First-principles data

According to r²SCAN+rVV10, a free-standing ZrO2 slab (parent phase: polar orthorhombic Pca21, orientation: (111), cation layers: 5) (polar axis c, with 1 H2O taken up on each face per 46 Å² cell) (remark: not checked against measurements; it may have no barrier to the lower form; only metastable) has an effective co-ordination number of cation layer 1, counting inwards from the face with positive bound polarisation charge of 5.8, an effective co-ordination number of cation layer 2, counting inwards from the face with positive bound polarisation charge of 6.6, an effective co-ordination number of cation layer 3, counting inwards from the face with positive bound polarisation charge of 6.5, an effective co-ordination number of cation layer 4, counting inwards from the face with positive bound polarisation charge of 6.4 and an effective co-ordination number of cation layer 5, counting inwards from the face with positive bound polarisation charge of 5.9.